Computed values

We ran r²SCAN+rVV10 on a free-standing (100) film of 6 cation layers cut from polar orthorhombic (Pca21) ZrO2 (polar axis c, 1×2 cell, bare, doped with 1 La for Zr and 1 interstitial H per 51 Å² cell, dopants in the middle layers) (remark: not checked against measurements) and found that its mean doping-induced bond-vector change in cation layer 1 from the surface, averaged over both faces is 0.10 Å, its mean doping-induced bond-vector change in cation layer 2 from the surface, averaged over both faces is 0.15 Å and its mean doping-induced bond-vector change in cation layer 3 from the surface, averaged over both faces is 0.18 Å. We ran r²SCAN+rVV10 on rev-vdW-DF2 geometries on an ordered monolayer of the phosphonic acid C6H7O3P (R-PO(OH)2 → RPO3* + H2, R = phenyl) on clean Ir(111) (molecular coverage 4.49 nm⁻², 2 per periodic cell) (remark: this kind of calculation missed its lab check; such changes were mostly too negative) and found that its work-function modification Δϕ due to the coating is -1.92 eV. When an O atom (bonded to 3 In and 1 Zn; 3.42 Å from the defect) at interstitial H (charge -1; as H on metal; nearest metals Zn at 1.7 Å, In at 1.9 Å, Zn at 2.8 Å, Zn at 3.0 Å and Zn at 3.4 Å) in a-InZnO (In:Zn = 2:1) is calculated with r2SCAN (remark: such values missed their lab check; a learned potential made the glass; usually not the lowest form at this charge; includes a lasting rearrangement of the glass; the sign means little, as η is near 1), the C_Q (e²qQ/h) of ¹⁷O is 2.70 MHz and the asymmetry η<sub>Q</sub> of the quadrupole coupling tensor is 0.94. We ran harmonic transition-state theory on r²SCAN+rVV10//rev-vdW-DF2 on the reaction SiH<sub>2</sub>I<sub>2</sub>* → SiH<sub>2</sub>I* + I* on Si-terminated tetragonal MoSi<sub>2</sub>(112) precovered with 2.4 (CH<sub>3</sub>)<sub>3</sub>CN per nm² (A = 1.65 nm²) (remark: the same calculation in rev-vdW-DF2 missed its lab check on clean surfaces' barriers) and found that its base-10 logarithm of the forward reaction rate constant in s⁻¹ at 200 °C is 7.9, its base-10 logarithm of the forward reaction rate constant in s⁻¹ at 300 °C is 8.6, its base-10 logarithm of the forward reaction rate constant in s⁻¹ at 400 °C is 9.2 and its log10 k<sub>b</sub> (s⁻¹ per site, unit coverages) at 300 °C is -1.7. When the C-Pt pair (C<sub>i</sub>–Pt<sub>Si</sub>) in diamond cubic silicon (Fd-3m) (net magnetization 0 μB (q = 0), 1 μB (q = -1), metastable geometry for q = -1) is calculated with HISS + one-dimensional multiphonon theory with HSE06 coupling (remark: the same atoms are lower as another defect; the spin is unsure; from an extrapolated curve; other routes probably dominate; such values missed their lab check badly, and real capture can be far faster), the electron capture cross-section σ<sub>n</sub> at 300 K via direct multiphonon emission, defect charge q = 0 before capture is 4.7e-21 cm². We ran r²SCAN on HSE06 geometries on a vanadium-for-Al substitution in wurtzite aluminum nitride (P6<sub>3</sub>mc) (charge -1, spin 3/2, about C1 symmetry, nucleus: Al with 4 N at 1.86 to 1.91 Å, 3.03 Å from the atom with the most spin) (remark: the isotropic part lacks core polarization) and found that its isotropic component of the aluminum-27 hyperfine interaction is 5.03 MHz and its axial part b of the aluminum-27 hyperfine interaction (A∥ = A<sub>iso</sub> + 2b) is 0.62 MHz. When an O atom (neighbours In at 2.15 Å (which has 5 O), In at 2.16 Å (5 O), In at 2.27 Å (4 O), In at 2.33 Å (6 O); 2.94 Å from the defect) at an O vacancy (charge 0; the missing O was bonded to 3 In; nearest metals In at 1.9 Å, In at 2.0 Å, In at 2.3 Å, In at 2.5 Å and In at 3.4 Å) in amorphous form of In<sub>2</sub>O<sub>3</sub> is calculated with HSE06 ΔSCF on r²SCAN geometries (remark: not checked against measurements; a learned potential made the glass; it may ionize in a larger cell; includes a lasting rearrangement of the glass), the ΔE<sub>B</sub>(O 1s) with respect to the pristine-film O average is 0.16 eV. When a shorted capacitor of wurtzite Al0.67Sc0.33N (0001) between Ti-ended TiN(111) electrodes (8 cation planes thick, ordered alloy with zigzag chains of the rarer cation, rock-salt TiN strained to fit the film, abrupt single-domain model, with Pt in place of the metal of the electrode's first plane at its top interface, polarized away from the top interface) is calculated with RPBE on r²SCAN+rVV10 geometries (remark: not checked against measurements; the electrode is strained by up to 5.6%; an electrode reconstructed), the change in the top-interface n-type Schottky barrier height relative to the unmodified interface is 0.86 eV. We ran transition-state theory on HSE06//r²SCAN+rVV10 with r²SCAN+rVV10's prefactor on a single Ag adatom on single-layer WSe<sub>2</sub> with its in-plane lattice constant expanded by 1.5% in both directions (remark: the same calculation in r2SCAN+rVV10 missed its lab check on barriers; only a scale, as the barrier is under 3 kT) and found that its single-path hopping rate in the most favorable direction at 25 °C is 1.6e+11 s⁻¹, its single-path hopping rate in the most favorable direction at 100 °C is 2.2e+11 s⁻¹, its single-path hopping rate in the most favorable direction at 250 °C is 3.3e+11 s⁻¹ and its single-path hopping rate in the most favorable direction at 400 °C is 4.1e+11 s⁻¹. When an adsorbed Mn4 cluster on an α-cristobalite SiO<sub>2</sub>(101) slab with areal densities of 2.4 nm⁻² for OSi(CH3)3 and 2.4 nm⁻² for OH (most stable configuration found, no reaction with the surface) is calculated with PBEsol (remark: the same calculation in r2SCAN+rVV10 missed its lab check; an atom lies within the surface; may include a change of the surface itself; includes the cost of raising sunken adatoms to the surface; rests on an intact structure that is metastable against reacting with the surface; a cluster changed between flat and heaped in this method; the flat form may be barely stable, or a saddle; its magnetic state differs between methods; the flat form isn't level), the −E<sub>form</sub> per atom of the adsorbed cluster, relative to isolated adatoms (positive = stable) is 1.15 eV and the E_(N−1) + E<sub>1</sub> − E<sub>N</sub> (adsorbed clusters and isolated adatom) is 1.90 eV. We ran r2SCAN on an O atom (bonded to 1 Ga and 2 Zn at 1.86 to 1.94 Å) in a-GaZnO (Ga:Zn = 1:2) (defect-free, melt-quenched sample 7) (remark: such values missed their lab check; a learned potential made the glass) and found that its C_Q (e²qQ/h) of ¹⁷O is 4.98 MHz and its asymmetry η<sub>Q</sub> of the quadrupole coupling tensor is 0.15. We ran PBEsol on the vacancy-W pair (V<sub>Ta</sub>–W<sub>Ta</sub>) in B1 tantalum carbide (at the energy minimum of the migration path) (remark: a rival form or path lies close; not checked against measurements) and found that its P<sub>min</sub>, lowest principal value of the elastic dipole tensor P<sub>ij</sub> (P > 0 for expansion) is -9.2 eV, its median of the three elastic dipole tensor eigenvalues (positive when the crystal tends to expand) is -9.2 eV and its largest principal value of the elastic dipole tensor (positive for lattice expansion) is -7.8 eV. We ran LAK on r²SCAN geometries on an O atom (bonded to 3 In and 1 Ga; 2.62 Å from the defect) at an O vacancy (charge +2; the missing O was bonded to 2 In and 1 Ga; nearest metals In at 2.2 Å, In at 2.2 Å, Ga at 2.9 Å, In at 3.1 Å and Ga at 3.2 Å) in a-InGaO (In:Ga = 2:1) (remark: such values missed their lab check; a learned potential made the glass) and found that its C_Q (e²qQ/h) of ¹⁷O is -2.64 MHz. When interstitial Li at the coherent twin boundary on (111) in InP (F-43m) (a rotation twin, charge +1) is calculated with PBEsol on rescaled r²SCAN geometries (VASP) (remark: not checked against measurements; uncertain by about 0.005 eV from the potential step across the fault), the minimum segregation energy over sites in the planar fault, for the side of the polar fault on which the defect has the lower energy, negative if bound to the fault is 0.005 eV and the minimum segregation energy over sites near the planar fault, for the side of the polar fault on which the defect has the lower energy, negative if bound to the fault is -0.005 eV. We ran r2SCAN on an O atom (bonded to 3 Ga; 3.80 Å from the defect) at an O vacancy holding two H (charge 0; as two H on metals; the missing O was bonded to 3 Ga; nearest metals Ga at 1.6 Å, Ga at 2.0 Å, Ga at 2.1 Å, Ga at 3.0 Å and Ga at 3.6 Å) in amorphous form of Ga<sub>2</sub>O<sub>3</sub> (remark: not checked against measurements; a learned potential made the glass; with the core hole its sign may differ) and found that its initial-state contribution to the O 1s binding energy shift from the average over O atoms in the defect-free film is -0.30 eV and its O 1s binding energy shift in the initial-state approximation, relative to the same atom without the defect is 0.00 eV. We ran ωB97X-D3(BJ) on the TS for gas-phase protolytic ligand exchange between WBr5 and HN(CH3)2 forming W(N(CH3)2)Br4 with release of HBr (doublet path) and found that its r_W–Br (breaking bond) is 2.82 Å, its Mayer bond order (MBO) of the W–Br bond being broken is 0.46, its r_H–N (breaking bond) is 1.58 Å, its Mayer bond order (MBO) of the H–N bond being broken is 0.16, its r(W–N) for the bond being formed is 2.00 Å and its Mayer bond order of the forming W-N bond is 0.99. We ran PBE0-D3(BJ)/SMD//B3LYP-D4 on the aqueous cleavage of the Si-O bond of Si(C<sub>2</sub>H<sub>5</sub>)(CH<sub>3</sub>)<sub>2</sub>-OSiH<sub>3</sub> (a cluster model of a silylated oxide or low-k film) by HF with H<sub>3</sub>O⁺ (3 additional explicit water molecules, 1 M preassociated etchant, direct pathway without adduct formation) (remark: this method missed its lab check; the change with temperature is unreliable) and found that its lg(k/s⁻¹) per bond from Eyring theory at 80 °C and c(preassociated etchant) = 1 mol/L is -1.5. We ran PBE0-D3(BJ) on r²SCAN+rVV10 geometries on the reaction Si-H + HBr → Si-Br + H2 of one molecule with one Si-H bond in amorphous hydrogenated silicon carbonitride (a-SiCN:H) containing 21 at.% hydrogen (Si<sub>46</sub>N<sub>32</sub>C<sub>26</sub>H<sub>28</sub> model) (r(Si–H) = 1.49 Å, one bond selected for low E<sub>TS</sub>, attacked Si CN = 1 (H) + 3 (C), leaving H CN = 1 (Si)) (remark: barely checked against measurements; the glass is a bond-switching model; this glass's gap and easiest reactions may be those of defects; probably about 0.2 eV too low, to judge by coupled cluster on molecules) and found that its barrier height ΔE‡ relative to the infinitely separated molecule and glass is 0.52 eV and its ΔE‡ relative to the molecule's lowest minimum beside the bond is 0.81 eV. We ran RPBE on r²SCAN geometries on an Mg atom inserted into amorphous Ti<sub>38</sub>B<sub>25</sub>N<sub>37</sub> (inserted into the largest voids, then relaxed, average over sites) (remark: not checked against measurements; a learned potential made the glass) and found that its solution energy relative to bulk Mg is -0.06 eV. We ran rev-vdW-DF2 on the CH<sub>2</sub>CCH* → CH<sub>2</sub>CC* + H* step on a θ-CuAl<sub>2</sub>(101) slab with mixed Al/Cu termination (remark: this method missed its lab check) and found that its barrier height from the adsorbed reactant to the transition state is 1.54 eV. When the reaction Ni(PF3)4* → Ni(PF3)3* + PF3* on Ni/Si-terminated NiSi(111) precovered with 2.6 Si per nm² (1.54 nm² cell) is calculated with rev-vdW-DF2, the breaking Ni-P bond distance at the TS is 2.78 Å, the rigid-slab imaginary frequency at the first-order saddle point, given as a positive number is 93 1/cm, the Q<sub>ads</sub>^TS (Bader, net) is -0.15 e and the zero-point energy contribution to the forward activation barrier is -0.05 eV. When oxygen vacancy near the a-HfO<sub>2</sub>/a-SiO<sub>2</sub> interface (model 2) (5.3 Å into the amorphous SiO2 from interface 1, total charge 0, reaction: Si-Si + H2O → Si-OH + H-Si) is calculated with r2SCAN (remark: one path at one site in one model; not checked against measurements), the E<sub>IS</sub> relative to neutral site + H<sub>2</sub>O(g) is -0.29 eV, the relative energy of the transition state (zero: separated neutral site and H<sub>2</sub>O gas molecule) is 0.69 eV and the relative energy of the final state (zero: separated neutral site and H<sub>2</sub>O gas molecule) is -2.11 eV. We ran TASK on r²SCAN geometries on ZnTe (space group F-43m) doped with Na to 1.1×10²¹ cm⁻³ (6.25% substitution of Zn) (periodically arranged neutral impurities, cell dimensions from r2SCAN+rVV10 for the undoped crystal, no spin-orbit interaction) (remark: not checked against measurements) and found that its free-hole-to-acceptor ratio p/N<sub>A</sub> is 1. We ran ωB97M-V//ωB97X-D3(BJ) on gaseous MgCp(OSiMe3) (name: (cyclopentadienyl)(trimethylsiloxo)magnesium) and found that its C 2p character of the orbital vacated on vertical ionization is 94 % and its root-mean-square orbital radius r<sub>rms</sub> of the electron removed by vertical ionization is 2.0 Å. When Rh(CH<sub>2</sub>CHCH<sub>2</sub>)<sub>3</sub>(ads) → Rh(CH<sub>2</sub>CHCH<sub>2</sub>)<sub>2</sub>(ads) + CH<sub>2</sub>CHCH<sub>2</sub>(ads) on I-covered Rh(111), initial I coverage 3.8 atoms nm⁻² (A = 1.57 nm²) is calculated with harmonic transition-state theory on RPBE//rev-vdW-DF2 (remark: only an estimate, as no saddle converged; the reactant is unbound in this method, so this means little), the base-10 logarithm of the forward reaction rate constant in s⁻¹ at 200 °C is 9.5, the base-10 logarithm of the forward reaction rate constant in s⁻¹ at 300 °C is 10.1 and the base-10 logarithm of the forward reaction rate constant in s⁻¹ at 400 °C is 10.5. We ran r²SCAN+rVV10 on a (001)-cut slab of alpha-PbO<sub>2</sub>-type GeO<sub>2</sub> (Pbcn) with 6 cationic layers and vacuum on both sides (5 H<sub>2</sub>O adsorbed per side per 46 Å², (2×1) surface unit cell, indices of the 4.3 × 5.3 × 4.8 Å bulk cell) (remark: not checked against measurements) and found that its ⟨d<sub>bond</sub>⟩ in cation layer 1 from the surface (both faces averaged) is 1.888 Å, its ⟨d<sub>bond</sub>⟩ in cation layer 2 from the surface (both faces averaged) is 1.887 Å and its ⟨d<sub>bond</sub>⟩ in cation layer 3 from the surface (both faces averaged) is 1.891 Å. We ran rev-vdW-DF2 on an isolated C atom on a single MoTe<sub>2</sub> layer (remark: not checked against measurements; the adatom is metastable, as it's lower once it enters or rearranges the surface) and found that its ΔE<sub>ads</sub> from the free atom (negative = exothermic) is -3.376 eV. We ran ωB97M-V//ωB97X-D3(BJ) on the gas-phase dissociation IrCp(CO)(NCMe)⁺ (rearranged) → Ir(CO)(NCMe) + Cp⁺ (NCMe: acetonitrile) (remark: not checked against measurements) and found that its ΔE of dissociation at 0 K is 5.42 eV. We ran HSE06 (partly with r²SCAN force constants) + T-matrix and Boltzmann transport on a Nb-for-Ga substitution (Nb<sub>Ga</sub>) in cubic gallium arsenide (q = +1, S = 1/2, n<sub>def</sub> = 1 × 10²⁰ cm⁻³, no scattering by free electrons or holes) (remark: the same calculation in r2SCAN missed its lab check on dopants that give free carriers; leaves out scattering by the defect's spin or reorientation; from a small supercell, whose images affect the defect strongly) and found that its average defect scattering rate of 0.5 THz phonons from mass contrast alone is 0.0012 ns⁻¹, its average defect scattering rate of 1 THz phonons from mass contrast alone is 0.024 ns⁻¹, its average defect scattering rate of 1.5 THz phonons from mass contrast alone is 0.22 ns⁻¹, its average defect scattering rate of 2 THz phonons from mass contrast alone is 2.1 ns⁻¹, its average defect scattering rate of 3 THz phonons from mass contrast alone is 3.5 ns⁻¹ and its average defect scattering rate of 4 THz phonons from mass contrast alone is 0.58 ns⁻¹. We ran PBEsol ΔSCF on HSE06 geometries on a Hf atom (bonded to 7 O at 2.05 to 2.32 Å; bonded to the added O; 3.2 Å into the amorphous HfO2 from the interface) at interstitial O (charge 0; 2.8 Å into the amorphous HfO2 from the interface) in a stack of amorphous HfO2 on amorphous In3GaZn2O8 (remark: atoms' shifts narrowly missed their lab check; one small model of the interface; includes a wider rearrangement of the stack; atoms move off their sites; the frozen core made Hf's shifts 21% too large in test molecules) and found that its defect-induced shift in the Hf 4f binding energy of the same atom is -0.05 eV, its Hf 4f initial-state shift referenced to the same atom without the defect is -0.07 eV and its ΔE<sub>B</sub>^final(Hf 4f), screening term only, vs. the same atom without the defect is 0.02 eV. When the bound Br–vacancy pair, with the vacancy on the Si site, in ruthenium monosilicide (Pm-3m) (Br with 8 Ru and 6 Si neighbors, including Si vacancy formation, chemical potentials from gaseous Br<sub>2</sub> for Br and the pure element for Si) is calculated with RPBE on rescaled r²SCAN geometries (remark: not checked against measurements), the energy of solution ΔE<sub>sol</sub> (ZPE not included) is 5.15 eV and the E<sub>sol</sub> incl. r2SCAN ZPE is 5.17 eV. We ran PBEsol (partly with r²SCAN force constants) + T-matrix on a Hf-for-Mg substitution (Hf<sub>Mg</sub>) in rock salt magnesium oxide (in the q = +2 charge state) (remark: not checked against measurements; the defect's scattering is probably a little low; a charged defect's resonance can depend on the cell's size) and found that its lowest phonon scattering resonance frequency (sharp or broad) from phase-shift analysis is 3.9 THz.